DFT results

HfZr3O8 (Pmm2), -2.4% uniaxial strain along [010], other dimensions held | DFT (PBEsol) (remark: doubtful) | hole eff. mass (directional harmonic avg.): 1.148 m0
HfZrV2Si2Ge2 (Pmm2), -0.75% uniaxial strain along [001] | DFT (PBEsol) | density of states within about 0.4 eV of the Fermi energy: 0.792 states/eV per atom | applied uniaxial stress (σ > 0 for tension): -0.295 GPa
BaPbSn2O6 (Amm2, no. 38), (001) biaxial strain, ε = +1% | SevenNet-l3i5 (machine-learned potential) | cell volume per atom: 14.7 Å^3/atom
GaAlB2N4 (Cm, no. 8) | DFT-LDA | calculated energy gap: 4.00 eV
TiRuNiAl (P4mm, no. 99) | PET-OMat-S (machine-learned potential) | VRH shear modulus G: 87.59 GPa | polycrystalline Young's modulus (Hill): 225.6 GPa | elastic tensor component C11: 287.6 GPa | elastic tensor component C12: 127.4 GPa | elastic tensor component C13: 114.1 GPa | elastic tensor component C33: 310.8 GPa
L10 NiFe | DFT (PBE) | heat of formation: -0.07 eV/atom
YAlGa2N4 (Cm, no. 8) | DFT (PBE) | ρ_calc: 5.962 g/cm3 | average distance from each atom to its closest neighbor: 2.075 Å | length of lattice vector a: 10.30 Å | lattice parameter b: 3.115 Å | cell length c: 5.473 Å | conventional unit cell angle β: 98.78 degrees
Mg4SnSiO8 (C2/m, no. 12) | DFT (PBEsol) | calculated energy gap: 3.06 eV
half-Heusler LiMgP (F-43m) | r2SCAN meta-GGA | cell volume per atom: 17.9 Å^3/atom
GeMoCSn (Pmm2, no. 25) | DFT (PBE) | heat of formation: 0.69 eV/atom
CdZn11 (Pmm2, no. 25) | DFT (PBE) | length of lattice vector a: 2.794 Å | lattice parameter b: 13.90 Å | cell length c: 4.838 Å | ρ_calc: 7.346 g/cm3 | average distance from each atom to its closest neighbor: 2.752 Å | shortest Cd nearest-neighbour distance: 2.791 Å
Pb2TiSnO6 (Fm-3m, no. 225) | DFT (PBE) | hole eff. mass (directional harmonic avg.): 0.537 m0